Computed values

compound & symmetry & theory & result \\
\hline
La2Pd5Pt & Pbam & r2SCAN & ε$_{2}$^inter(0.5 eV) 3.6; ε$_{2}$^inter(0.75 eV) 1.1; ε$_{2}$^inter(1 eV) 0.65; ε$_{2}$^inter(1.25 eV) 0.45; ε$_{2}$^inter(1.5 eV) 0.83; ε$_{2}$^inter(2 eV) 19 \\
RhInGa & P-62m & r2SCAN & ε$_{2}$^inter(3 eV) 11; ε$_{2}$^inter(5 eV) 9.3 \\
Sr$_{5}$Si$_{6}$ & Cmmm & r2SCAN & ε$_{2}$^inter(3 eV) 12; ε$_{2}$^inter(5 eV) 7.8 \\
Sr2Au2SbAs & P-6m2 & r²SCAN+rVV10 & ε$_{2}$^inter(3 eV) 12; ε$_{2}$^inter(5 eV) 6.0 \\
Sr2MgZn3Ge4 & P-4m2 & r2SCAN & ε$_{2}$^inter(0.5 eV) 18; ε$_{2}$^inter(0.75 eV) 13; ε$_{2}$^inter(1 eV) 9.7; ε$_{2}$^inter(1.25 eV) 8.2; ε$_{2}$^inter(1.5 eV) 7.6; ε$_{2}$^inter(2 eV) 15 \\
Ca$_{2}$MgAg$_{4}$Al$_{3}$ & P-4m2 & r2SCAN & ε$_{2}$^inter(3 eV) 4.5; ε$_{2}$^inter(5 eV) 4.4 \\
MgCoAl5 & P4/mmm & r2SCAN & ε$_{2}$^inter(0.5 eV) 33; ε$_{2}$^inter(0.75 eV) 55; ε$_{2}$^inter(1 eV) 37; ε$_{2}$^inter(1.25 eV) 50; ε$_{2}$^inter(1.5 eV) 45; ε$_{2}$^inter(2 eV) 33 \\
La$_{2}$Pd$_{6}$Sn & P-3m1 & r2SCAN & ε$_{2}$^inter(3 eV) 13; ε$_{2}$^inter(5 eV) 7.9 \\
V$_{2}$Os$_{2}$Al & I4/mmm & r2SCAN & ε$_{2}$^inter(3 eV) 38; ε$_{2}$^inter(5 eV) 13 \\
Sc2Au3In & P-3m1 & r2SCAN & ε$_{2}$^inter(3 eV) 11; ε$_{2}$^inter(5 eV) 9.6 \\
Sc$_{3}$RhIn$_{3}$Ge$_{2}$ & P-62m & r2SCAN & ε$_{2}$^inter(0.5 eV) 11; ε$_{2}$^inter(0.75 eV) 8.8; ε$_{2}$^inter(1 eV) 20; ε$_{2}$^inter(1.25 eV) 20; ε$_{2}$^inter(1.5 eV) 21; ε$_{2}$^inter(2 eV) 20 \\
In$_{5}$Ga$_{4}$Bi$_{2}$ & C2/m & r2SCAN & ε$_{2}$^inter(3 eV) 13; ε$_{2}$^inter(5 eV) 3.1 \\
MgRuB & Fddd & r2SCAN & ε$_{2}$^inter(0.5 eV) 31; ε$_{2}$^inter(0.75 eV) 19; ε$_{2}$^inter(1 eV) 24; ε$_{2}$^inter(1.25 eV) 30; ε$_{2}$^inter(1.5 eV) 22; ε$_{2}$^inter(2 eV) 20 \\
Ca$_{3}$Cd$_{2}$In & Cmmm & r2SCAN & ε$_{2}$^inter(0.5 eV) 43; ε$_{2}$^inter(0.75 eV) 15; ε$_{2}$^inter(1 eV) 8.4; ε$_{2}$^inter(1.25 eV) 6.1; ε$_{2}$^inter(1.5 eV) 5.8; ε$_{2}$^inter(2 eV) 12 \\
Ca$_{2}$Au$_{3}$Ga$_{4}$Al & P-4m2 & r2SCAN & ε$_{2}$^inter(3 eV) 11; ε$_{2}$^inter(5 eV) 6.1 \\
chalcopyrite cadmium tin arsenide & I-42d & r²SCAN+rVV10 & ε$_{2}$^inter(0.5 eV) 2.5; ε$_{2}$^inter(0.75 eV) 2.6; ε$_{2}$^inter(1 eV) 3.0; ε$_{2}$^inter(1.25 eV) 3.7; ε$_{2}$^inter(1.5 eV) 5.3; ε$_{2}$^inter(2 eV) 14 \\
Sc$_{3}$AuC & I4/mcm & r2SCAN & ε$_{2}$^inter(0.5 eV) 47; ε$_{2}$^inter(0.75 eV) 20; ε$_{2}$^inter(1 eV) 16; ε$_{2}$^inter(1.25 eV) 10; ε$_{2}$^inter(1.5 eV) 10; ε$_{2}$^inter(2 eV) 11 \\
Pt$_{2}$GaSb & P-6m2 & r2SCAN & ε$_{2}$^inter(0.5 eV) 11; ε$_{2}$^inter(0.75 eV) 18; ε$_{2}$^inter(1 eV) 18; ε$_{2}$^inter(1.25 eV) 19; ε$_{2}$^inter(1.5 eV) 21; ε$_{2}$^inter(2 eV) 13 \\
YPdZn$_{2}$ & Cmcm & r2SCAN & ε$_{2}$^inter(3 eV) 10; ε$_{2}$^inter(5 eV) 5.3 \\
Ag6Au5 & C2/m & r2SCAN & ε$_{2}$^inter(3 eV) 6.2; ε$_{2}$^inter(5 eV) 4.0 \\
ScMg$_{2}$Zn$_{6}$ & P6/mmm & r2SCAN & ε$_{2}$^inter(0.5 eV) 87; ε$_{2}$^inter(0.75 eV) 55; ε$_{2}$^inter(1 eV) 47; ε$_{2}$^inter(1.25 eV) 46; ε$_{2}$^inter(1.5 eV) 36; ε$_{2}$^inter(2 eV) 19 \\
L10 silver antimony telluride & - & r²SCAN+rVV10 & ε$_{2}$^inter(3 eV) 4.4; ε$_{2}$^inter(5 eV) 4.3 \\
La8Ag2Ga & C2/m & r2SCAN & ε$_{2}$^inter(0.5 eV) 87; ε$_{2}$^inter(0.75 eV) 67; ε$_{2}$^inter(1 eV) 50; ε$_{2}$^inter(1.25 eV) 40; ε$_{2}$^inter(1.5 eV) 32; ε$_{2}$^inter(2 eV) 21 \\
Mg2Ni3Ga2 & R-3m & r2SCAN & ε$_{2}$^inter(3 eV) 11; ε$_{2}$^inter(5 eV) 7.3 \\